With r2SCAN+rVV10, we obtain for TiCl4 adsorbed on TiN(111) with O occupying all sites of the next N layer (molecular adsorption, coverage 1.08 nm⁻²) (remark: an idealized termination) a deformation energy of the surface of 0.00 eV, a deformation energy of the adsorbate of 0.00 eV, an interaction energy of the deformed adsorbate and surface of -0.45 eV, a nonlocal dispersion term of the adsorption energy of -0.36 eV, a zero-point energy change on adsorption of 0.01 eV and a highest harmonic wavenumber of the adsorbate of 504 cm-1.
With r2SCAN+rVV10, we obtain for SO2 adsorbed on bare monoclinic HfO2(-111) (coverage 0.76 per nm², intact) a deformation energy of the surface of 1.96 eV, a deformation energy of the adsorbate of 0.52 eV, an interaction energy of the deformed adsorbate and surface of -4.95 eV, a nonlocal dispersion term of the adsorption energy of -0.32 eV, a zero-point energy change on adsorption of 0.08 eV and a highest harmonic wavenumber of the adsorbate of 986 cm-1.
Calculations on Mo(CO)6 adsorbed on α-cristobalite SiO2(101) with 2.4 × 10¹⁴ OSiMe3 and 2.4 × 10¹⁴ OH per cm² (molecular adsorption, coverage 0.61 nm⁻²) with r2SCAN+rVV10 (remark: one of several forms of this termination) yield a deformation energy of the surface of 0.02 eV, a deformation energy of the adsorbate of 0.01 eV, an interaction energy of the deformed adsorbate and surface of -0.53 eV and a nonlocal dispersion term of the adsorption energy of -0.39 eV.
Calculations on W(CO)6 on the Si(100)-(2×1):H surface, one H on every dimer atom (molecular adsorption, coverage 0.85 nm⁻²) with r2SCAN+rVV10 yield a deformation energy of the surface of 0.01 eV, a deformation energy of the adsorbate of 0.01 eV, an interaction energy of the deformed adsorbate and surface of -0.44 eV and a nonlocal dispersion term of the adsorption energy of -0.35 eV.
Calculations on H2 on the Ge(100)-(2×1):H surface, one H on every dimer atom (molecular adsorption, coverage 0.78 nm⁻²) with r2SCAN+rVV10 yield a deformation energy of the surface of 0.00 eV, a deformation energy of the adsorbate of 0.00 eV, an interaction energy of the deformed adsorbate and surface of -0.05 eV, a nonlocal dispersion term of the adsorption energy of -0.05 eV, a zero-point energy change on adsorption of 0.04 eV and a highest harmonic wavenumber of the adsorbate of 4383 cm-1.
With r2SCAN+rVV10, we obtain for OH adsorbed on hydroxylated monoclinic ZrO2(-111), with 4.5 bridging OH per nm² (coverage 0.75 per nm², intact) a deformation energy of the surface of 0.79 eV, a deformation energy of the adsorbate of 0.00 eV, an interaction energy of the deformed adsorbate and surface of -2.43 eV, a nonlocal dispersion term of the adsorption energy of -0.15 eV, a zero-point energy change on adsorption of 0.15 eV and a highest harmonic wavenumber of the adsorbate of 3681 cm-1.
With r2SCAN+rVV10, we obtain for atomic O adsorbed on bare β-Si3N4(10-10) (0.76 adsorbates per nm²) (remark: a bond of the surface opens) a deformation energy of the surface of 2.11 eV, an interaction energy of the deformed adsorbate and surface of -8.81 eV, a nonlocal dispersion term of the adsorption energy of -0.04 eV, a zero-point energy change on adsorption of 0.10 eV and a highest harmonic wavenumber of the adsorbate of 829 cm-1.
With r2SCAN+rVV10, we obtain for C2H4 adsorbed on bare Mo(110) (coverage 0.89 per nm², intact) (remark: at best metastable, as a reacted form is lower in r2SCAN+rVV10) a deformation energy of the surface of 0.14 eV, a deformation energy of the adsorbate of 2.24 eV, an interaction energy of the deformed adsorbate and surface of -4.42 eV, a nonlocal dispersion term of the adsorption energy of -0.31 eV, a zero-point energy change on adsorption of -0.03 eV and a highest harmonic wavenumber of the adsorbate of 3071 cm-1.
With r2SCAN+rVV10, we obtain for Hf(NEtMe)4 adsorbed on bare W(110) (molecular adsorption, coverage 0.67 nm⁻²) a deformation energy of the surface of 0.51 eV, a deformation energy of the adsorbate of 1.81 eV, an interaction energy of the deformed adsorbate and surface of -6.20 eV and a nonlocal dispersion term of the adsorption energy of -1.64 eV.
Calculations on amorphous Al2O3 with 7.2 F per nm², with adsorbed AlCl3 (molecular adsorption, coverage 0.90 nm⁻²) with r2SCAN+rVV10 (remark: one small patch, and a learned potential made the glass; the surface is metastable, as it has a lower form; a bond of the surface opens) yield a deformation energy of the surface of 1.02 eV, a deformation energy of the adsorbate of 0.75 eV, an interaction energy of the deformed adsorbate and surface of -3.74 eV, a nonlocal dispersion term of the adsorption energy of -0.27 eV, a zero-point energy change on adsorption of 0.04 eV and a highest harmonic wavenumber of the adsorbate of 620 cm-1.
With r2SCAN+rVV10, we obtain for SiMe3(OH) adsorbed on Ru(0001), with a full layer of H in fcc hollows (molecular adsorption, coverage 0.99 nm⁻²) a deformation energy of the surface of 0.01 eV, a deformation energy of the adsorbate of 0.01 eV, an interaction energy of the deformed adsorbate and surface of -0.47 eV and a nonlocal dispersion term of the adsorption energy of -0.35 eV.
Calculations on trisilylamine adsorbed on bare rutile SnO2(110) (molecular adsorption, coverage 0.78 nm⁻²) with r2SCAN+rVV10 (remark: at best metastable, as a reacted form is lower in r2SCAN+rVV10) yield a deformation energy of the surface of 0.75 eV, a deformation energy of the adsorbate of 2.61 eV, an interaction energy of the deformed adsorbate and surface of -5.13 eV and a nonlocal dispersion term of the adsorption energy of -0.66 eV.
Calculations on TiF4 adsorbed on hydroxylated anatase TiO2(001) with 4.7 × 10¹⁴ terminal OH per cm² (molecular adsorption, coverage 0.78 nm⁻²) with r2SCAN+rVV10 (remark: partly dissociated, with a bond stretched by over 18%; the real surface's reconstruction is left out) yield a deformation energy of the surface of 2.98 eV, a deformation energy of the adsorbate of 3.54 eV, an interaction energy of the deformed adsorbate and surface of -8.12 eV, a nonlocal dispersion term of the adsorption energy of -0.38 eV, a zero-point energy change on adsorption of 0.04 eV and a highest harmonic wavenumber of the adsorbate of 755 cm-1.
Calculations on PH3 adsorbed on 4H-SiC(0001), with one OH on each top Si atom (coverage 1.02 per nm², intact) with r2SCAN+rVV10 (remark: an idealized termination) yield a deformation energy of the surface of 0.02 eV, a deformation energy of the adsorbate of 0.00 eV, an interaction energy of the deformed adsorbate and surface of -0.22 eV, a nonlocal dispersion term of the adsorption energy of -0.12 eV, a zero-point energy change on adsorption of 0.04 eV and a highest harmonic wavenumber of the adsorbate of 2406 cm-1.
With r2SCAN+rVV10, we obtain for BMe3 adsorbed on bare Co(0001) (molecular adsorption, coverage 1.19 nm⁻²) a deformation energy of the surface of 0.21 eV, a deformation energy of the adsorbate of 0.97 eV, an interaction energy of the deformed adsorbate and surface of -1.94 eV and a nonlocal dispersion term of the adsorption energy of -0.53 eV.
With r2SCAN+rVV10, we obtain for Ti(NMe2)4 adsorbed on bare Cu(111) (molecular adsorption, coverage 0.67 nm⁻²) a deformation energy of the surface of 0.37 eV, a deformation energy of the adsorbate of 1.09 eV, an interaction energy of the deformed adsorbate and surface of -3.09 eV and a nonlocal dispersion term of the adsorption energy of -1.11 eV.
With r2SCAN+rVV10, we obtain for Ti(OiPr)4 adsorbed on bare bixbyite In2O3(111) (coverage 0.56 per nm², intact) a deformation energy of the surface of 0.31 eV, a deformation energy of the adsorbate of 0.99 eV, an interaction energy of the deformed adsorbate and surface of -4.48 eV and a nonlocal dispersion term of the adsorption energy of -1.03 eV.
With r2SCAN+rVV10, we obtain for H2S adsorbed on the bare W2N(001) surface (tetragonal, β-Mo2N structure) (molecular adsorption, coverage 0.68 nm⁻²) (remark: the clean slab may have lower forms; the surface is metastable, as it has a lower form; at best metastable, as a reacted form is lower in r2SCAN+rVV10; a bond of the surface opens) a deformation energy of the surface of 0.08 eV, a deformation energy of the adsorbate of 0.01 eV, an interaction energy of the deformed adsorbate and surface of -1.26 eV, a nonlocal dispersion term of the adsorption energy of -0.24 eV, a zero-point energy change on adsorption of 0.08 eV and a highest harmonic wavenumber of the adsorbate of 2596 cm-1.
With r2SCAN+rVV10, we obtain for hexafluoroacetylacetone (enol) adsorbed on bare NiAl(110) (molecular adsorption, coverage 1.08 nm⁻²) a deformation energy of the surface of 0.79 eV, a deformation energy of the adsorbate of 3.59 eV, an interaction energy of the deformed adsorbate and surface of -5.98 eV and a nonlocal dispersion term of the adsorption energy of -0.71 eV.
With r2SCAN+rVV10, we obtain for atomic O adsorbed on graphite(0001) (0.77 adsorbates per nm²) a deformation energy of the surface of 0.85 eV, an interaction energy of the deformed adsorbate and surface of -2.59 eV, a nonlocal dispersion term of the adsorption energy of -0.07 eV, a zero-point energy change on adsorption of 0.10 eV and a highest harmonic wavenumber of the adsorbate of 767 cm-1.
With r2SCAN+rVV10, we obtain for HCl on GaN(0001) with Cl:top-Ga = 3:4 (molecular adsorption, coverage 0.95 nm⁻²) (remark: the slab has an unscreened polarization field) a deformation energy of the surface of 0.00 eV, a deformation energy of the adsorbate of 0.00 eV, an interaction energy of the deformed adsorbate and surface of -0.20 eV, a nonlocal dispersion term of the adsorption energy of -0.09 eV, a zero-point energy change on adsorption of 0.03 eV and a highest harmonic wavenumber of the adsorbate of 2874 cm-1.
With r2SCAN+rVV10, we obtain for MeNH2 adsorbed on Si0.5Ge0.5(100)-(2×1), with one H on each dimer atom (molecular adsorption, coverage 0.82 nm⁻²) (remark: one random arrangement of the alloy) a deformation energy of the surface of 0.02 eV, a deformation energy of the adsorbate of 0.00 eV, an interaction energy of the deformed adsorbate and surface of -0.33 eV and a nonlocal dispersion term of the adsorption energy of -0.17 eV.